Substitutional copper on the iridium site (Cu$_{\mathrm{Ir}}$) in Zr$_{3}$Ir (C2, no. 5) (site fraction 1/8) was studied in HSE06, where its electronic density of states near the Fermi level (within about 0.4 eV) equals 0.841 states/eV per atom. Within r2SCAN, Mg substituting for Ca in Ca2Ru2O7 (Fd-3m) (1 in 8) is found to have an electronic density of states near the Fermi level (within about 0.4 eV) of 0.574 states/eV per atom.